Simulation summary

Within r²SCAN+rVV10//rev-vdW-DF2, CO adsorbed on Si-terminated Mo3Si(110) precovered with 3.0 CO per nm² (in-plane cell area 1.35 nm²) (remark: the same calculation in rev-vdW-DF2 missed its lab check on clean surfaces) is found to have an adsorption energy (negative values indicate binding) of -1.70 eV and a change in E_ads with respect to the pristine surface (positive = less strongly bound) of 0.02 eV.
HfCp(NMe2)3 adsorbed on bare GaAs(110) (adsorbed as the whole molecule, 0.74 per square nanometre) was studied in rev-vdW-DF2//r²SCAN+rVV10 (remark: the same calculation in r2SCAN+rVV10 missed its lab check), where its E_ads (negative for stable adsorption) equals -1.04 eV.
CH3CH2OH adsorbed on Ru(0001) precovered with 9.8 CO per nm² (1.02 nm² cell) was studied in rev-vdW-DF2 (remark: this method missed its lab check on clean surfaces), where its adsorption energy (negative values indicate binding) equals -1.10 eV and its change in E_ads with respect to the pristine surface (positive = less strongly bound) equals -0.26 eV.
Within HSE06-D3//r²SCAN+rVV10, NH2 on α-quartz SiO2(10-10) hydroxylated with 7.6 vicinal ≡Si–OH per nm² (adsorbed as the whole molecule, 0.76 per square nanometre) (remark: the same calculation in r2SCAN+rVV10 missed its lab check) is found to have an E_ads (negative for stable adsorption) of -0.55 eV.
MoO2Cl2 on Ge(100)-(2×1) bearing a SH–H pair on every dimer in the same-side (non-alternating) arrangement along the row (adsorbed as the whole molecule, 0.78 per square nanometre) was studied in RPBE-D3//r²SCAN+rVV10 (remark: not checked against measurements), where its E_ads (negative for stable adsorption) equals -0.54 eV.
AlI3(ads) on (Al,Ni)-terminated NiAl(110) with Cl preadsorbed at 7.5 nm⁻² (in-plane cell area 0.94 nm²) was studied in RPBE//rev-vdW-DF2 (remark: the same calculation in rev-vdW-DF2 missed its lab check on clean surfaces; it may split as it lands), where its adsorption energy (negative values indicate binding) equals 0.07 eV.
Within RPBE//rev-vdW-DF2, AlH(CH3)2 on Al-terminated Al3Ti(110) with 6.4 I atoms per nm² preadsorbed (in-plane cell area 1.4 nm²) (remark: the same calculation in rev-vdW-DF2 missed its lab check on clean surfaces; the surface itself rearranges; the layer rearranges into a lower form than its reference; an adsorbed state may be short-lived; the layer has a lower arrangement that the search missed) is found to have an adsorption energy (negative values indicate binding) of 0.05 eV.
Rh(acac)(CO)2 adsorbed on Rh(211) precovered with 5.6 Al per nm² (1.78 nm² cell, acac: acetylacetonate) was studied in rev-vdW-DF2 (remark: this method missed its lab check on clean surfaces; it may split as it lands), where its adsorption energy (negative values indicate binding) equals -5.52 eV.
Al(CH3)3 adsorbed on Mo(110) precovered with 4.5 N(CH3)2 per nm² (1.12 nm² cell) was studied in RPBE//rev-vdW-DF2 (remark: the same calculation in rev-vdW-DF2 missed its lab check on clean surfaces), where its adsorption energy (negative values indicate binding) equals 0.24 eV.
Within RPBE//rev-vdW-DF2, CO adsorbed on Ru/Si-terminated CsCl-type RuSi(110) precovered with 8.2 SiCl per nm² (in-plane cell area 0.97 nm²) (remark: the same calculation in rev-vdW-DF2 missed its lab check on clean surfaces; the layer rearranges into a lower form than its reference; the search may have missed a lower arrangement of the layer; the layer is metastable) is found to have an adsorption energy (negative values indicate binding) of -0.09 eV and a change in E_ads with respect to the pristine surface (positive = less strongly bound) of 1.31 eV.
dicobalt hexacarbonyl tert-butylacetylene adsorbed on fluorinated bixbyite In2O3(111), with 3.4 bridging F per nm² (adsorbed as the whole molecule, 0.56 per square nanometre) was studied in r²SCAN+rVV10 (remark: not checked against measurements), where its E_ads (negative for stable adsorption) equals -1.14 eV.
CH3CHCH2 adsorbed on Si-terminated PtSi(011) (axes b < a < c) with 12.7 Pt per nm² adsorbed beforehand (in-plane cell area 1.58 nm²) was studied in optB88-vdW//rev-vdW-DF2 (remark: the same calculation in rev-vdW-DF2 missed its lab check on clean surfaces; the surface itself rearranges; the layer rearranges into a lower form than its reference; the layer has a lower arrangement that the search missed; the layer is metastable), where its adsorption energy (negative values indicate binding) equals -1.26 eV.